According to DD-r2SCAN, hydrogen at an interstitial site adjacent to carbon replacing oxygen in monoclinic hafnium dioxide [P21/c] (on the O site with 4 Hf neighbours at a mean 2.20 Å, net spin 1 μB at charge -2 and 0 μB at charge -3) (remark: one charge is never the lowest (negative U); the pair isn't bound at some charges; such values missed their lab check) has a Franck–Condon shift dFC in charge state -2, from the geometry of charge state -3 of 1.00 eV, a Huang–Rhys factor for lattice relaxation after the charge-state change -3 → -2, evaluated in charge state -2 of 27, an accepting-mode phonon energy ħΩ for charge state -2, along the -2/-3 configuration coordinate of 30 meV, a Franck–Condon shift dFC in charge state -3, from the geometry of charge state -2 of 1.01 eV, a Huang–Rhys factor for lattice relaxation after the charge-state change -2 → -3, evaluated in charge state -3 of 26 and an accepting-mode phonon energy ħΩ for charge state -3, along the -2/-3 configuration coordinate of 32 meV.

According to DFT (r2SCAN), Te on Si's site next to a vacancy of Si in diamond cubic Si [Fd-3m] (net spin 1 μB at charge -1 and 0 μB at charge -2) (remark: it has rearranged away from the named sites; such values missed their lab check) has a Franck–Condon shift dFC in charge state -1, from the geometry of charge state -2 of 0.14 eV and a Franck–Condon shift dFC in charge state -2, from the geometry of charge state -1 of 0.29 eV.

According to hybrid DFT (HSE06), vanadium replacing silicon in alpha-quartz silicon(IV) oxide [P3221] (net spin 0 μB at charge +1 and 1 μB at charge 0) (remark: such values missed their lab check) has a Franck–Condon shift dFC in charge state +1, from the geometry of charge state 0 of 1.22 eV, a Huang–Rhys factor for lattice relaxation after the charge-state change 0 → +1, evaluated in charge state +1 of 21, an accepting-mode phonon energy ħΩ for charge state +1, along the +1/0 configuration coordinate of 48 meV, a Franck–Condon shift dFC in charge state 0, from the geometry of charge state +1 of 1.27 eV, a Huang–Rhys factor for lattice relaxation after the charge-state change +1 → 0, evaluated in charge state 0 of 22 and an accepting-mode phonon energy ħΩ for charge state 0, along the +1/0 configuration coordinate of 49 meV.

According to DD-r2SCAN, Fe on Si's site in beta-Si3N4 [P63/m] (net spin 5 μB at charge -1 and 4 μB at charge -2) (remark: such values missed their lab check) has a Franck–Condon shift dFC in charge state -1, from the geometry of charge state -2 of 0.65 eV, a Huang–Rhys factor for lattice relaxation after the charge-state change -2 → -1, evaluated in charge state -1 of 6.9, an accepting-mode phonon energy ħΩ for charge state -1, along the -1/-2 configuration coordinate of 84 meV, a Franck–Condon shift dFC in charge state -2, from the geometry of charge state -1 of 0.63 eV, a Huang–Rhys factor for lattice relaxation after the charge-state change -1 → -2, evaluated in charge state -2 of 6.9 and an accepting-mode phonon energy ħΩ for charge state -2, along the -1/-2 configuration coordinate of 80 meV.

According to DD-r2SCAN, chlorine replacing carbon in 4H-carborundum (on the hexagonal site of C, net spin 0 μB at charge +3 and 1 μB at charge +2, in a metastable form at charge +3) (remark: such values missed their lab check) has a Franck–Condon shift dFC in charge state +3, from the geometry of charge state +2 of 0.70 eV, a Huang–Rhys factor for lattice relaxation after the charge-state change +2 → +3, evaluated in charge state +3 of 13, an accepting-mode phonon energy ħΩ for charge state +3, along the +3/+2 configuration coordinate of 52 meV, a Franck–Condon shift dFC in charge state +2, from the geometry of charge state +3 of 0.45 eV, a Huang–Rhys factor for lattice relaxation after the charge-state change +3 → +2, evaluated in charge state +2 of 8.1 and an accepting-mode phonon energy ħΩ for charge state +2, along the +3/+2 configuration coordinate of 49 meV.